Simulation summary

## reaction MoCl4(g) + Si3H8(g) → MoSi2(s) + SiCl4(g) + 4 H2(g)
ωB97M-V with measured sublimation enthalpies and rev-vdW-DF2's formation energy of the solid results
remark: this method missed its lab check
enthalpy change of the reaction at 298 K: -5.83 eV

## net reaction IrF6(gas) + 3 CH3CH2I(gas) → Ir(solid) + 3 C2H2(gas) + 6 HF(gas) + 3 HI(gas)
ωB97M(2) with measured sublimation enthalpies results
remark: the same calculation in ωB97M-V missed its lab check
enthalpy change of the reaction at 298 K: 1.48 eV

## net deposition reaction RhH(PF3)4 (g) + 1⁄3 Si3H8 (g) -> RhSi (s) + 4 PF3 (g) + 11⁄6 H2 (g)
ωB97M-V with measured sublimation enthalpies and rev-vdW-DF2's formation energy of the solid results
remark: this method missed its lab check
enthalpy change of the reaction at 298 K: -0.37 eV

## the reaction Ru(CH2CHCHCH2)(CO)3(g) + 4 NH3(g) → Ru(s) + 4 HCN(g) + 3 CO(g) + 7 H2(g)
ωB97M-V with measured sublimation enthalpies results
remark: this method missed its lab check
enthalpy change of the reaction at 298 K: 8.05 eV

## reaction 1/2 [RhCl(CO)2]2(g) + 1/2 H2(g) → Rh(s) + 2 CO(g) + HCl(g)
ωB97M(2) with measured sublimation enthalpies results
remark: the same calculation in ωB97M-V missed its lab check
enthalpy change of the reaction at 298 K: 1.09 eV

## net reaction Mo(PF3)6(gas) + 9 N2H4(gas) → Mo(solid) + 9 N2(gas) + 6 PH3(gas) + 18 HF(gas)
ωB97M(2) with measured sublimation enthalpies results
remark: the same calculation in ωB97M-V missed its lab check
enthalpy change of the reaction at 298 K: 3.06 eV

## net deposition reaction TaF5 (g) + 13⁄4 SiH3CH3 (g) -> TaSi2 (s) + 5⁄4 SiF4 (g) + 13⁄4 H2 (g) + 13⁄4 CH4 (g)
ωB97M(2) with measured sublimation enthalpies and rev-vdW-DF2's formation energy of the solid results
remark: the same calculation in ωB97M-V missed its lab check
enthalpy change of the reaction at 298 K: -3.83 eV

## reaction Ru(acac)2(CO)2(g) + SiH4(g) → RuSi(s) + 2 CH3CHO(g) + 2 C2H4(g) + 4 CO(g) + H2(g), acac: acetylacetonate
ωB97M(2) with measured sublimation enthalpies and rev-vdW-DF2's formation energy of the solid results
remark: the same calculation in ωB97M-V missed its lab check
enthalpy change of the reaction at 298 K: 3.40 eV

## reaction 1/2 [CoCl2]2(g) + 3 SiH3N(CH3)2(g) → CoSi2(s) + 3 CH3NCH2(g) + SiCl2(g) + 6 H2(g)
ωB97M(2) with measured sublimation enthalpies and rev-vdW-DF2's formation energy of the solid results
remark: the same calculation in ωB97M-V missed its lab check
enthalpy change of the reaction at 298 K: 2.28 eV

## the reaction Ru(acac)2(CO)2(g) + 6 Al(C2H5)3(g) → RuAl6(s) + 2 CH3CCC(CH3)O(g) + 11 C2H4(g) + 7 C2H6(g) + 2 CO(g) + H2(g) + 2 H2O(g), acac: acetylacetonate
ωB97M-V with measured sublimation enthalpies and rev-vdW-DF2's formation energy of the solid results
remark: this method missed its lab check
enthalpy change of the reaction at 298 K: 7.15 eV

## reaction ScCp2Cl(g) + 2 [AlI3]2(g) + 7 H2(g) → Al3Sc(s) + AlCl(g) + 2 CpH(g) + 12 HI(g)
ωB97M-V with measured sublimation enthalpies and rev-vdW-DF2's formation energy of the solid results
remark: this method missed its lab check
enthalpy change of the reaction at 298 K: 16.12 eV

## the reaction IrH(PF3)4(g) + Al(C2H5)3(g) → IrAl(s) + 4 PF3(g) + 3 C2H4(g) + 2 H2(g)
CCSD(T) with measured sublimation enthalpies and rev-vdW-DF2's formation energy of the solid results
enthalpy change of the reaction at 298 K: 3.01 eV